| Crystal | Symmetry | Functional | Result |
|---|---|---|---|
| RbKMnF6 | F-43m | HSE06 | maximum absolute site-projected moment within Mn spheres 2.53 μB |
| BaMg30MnO32 | P4/mmm | r2SCAN+U | mean atoms-in-molecules (AIM) charge on Ba 1.35 e; mean atoms-in-molecules (AIM) charge on Mg 1.74 e; mean atoms-in-molecules (AIM) charge on Mn 1.46 e; mean atoms-in-molecules (AIM) charge on O -1.72 e |
| Ag4AuIn | C2/m | r2SCAN | main component Vzz of the EFG tensor at In 1.90 ×10²¹ V/m²; In-site field-gradient asymmetry parameter 0.83; size of the In NMR quadrupolar coupling CQ 35.5 MHz; In NQR frequency ν_NQR (highest line) 5.58 MHz |
| Ti5Ge2As2 | Cmce | r2SCAN | average Bader volume of Ti 11.0 Å³; average Bader volume of Ge 21.2 Å³; average Bader volume of As 24.2 Å³ |
| NbNi6In | P4/mmm | r2SCAN | volume-normalised absorption cross-section of a small spherical particle in water over 400–700 nm 12 μm²/μm³; volume-normalised absorption cross-section of a small spherical particle in water over 700–1350 nm 2.3 μm²/μm³ |
| Sc3Ru5Si2 | P4/mbm | r2SCAN | Sc 3d contribution to N(EF) in states per eV per Sc atom 0.44; Ru 4d contribution to N(EF) in states per eV per Ru atom 0.84; Si 3p contribution to N(EF) in states per eV per Si atom 0.25 |
| Sr2AmOsO6 | P21/c | r2SCAN | Sr 4d contribution to N(EF) in states per eV per Sr atom 0.002; Am 6d contribution to N(EF) in states per eV per Am atom 0.004; Am 5f contribution to N(EF) in states per eV per Am atom 0.19; Os 5d contribution to N(EF) in states per eV per Os atom 0.045; O 2p contribution to N(EF) in states per eV per O atom 0.006 |
| CaGa2As2O7 | R32 | r2SCAN + spin-orbit coupling | SOC-induced valence-band spin splitting 0.00 meV; spin-orbit-induced spin splitting in the conduction band 4 meV |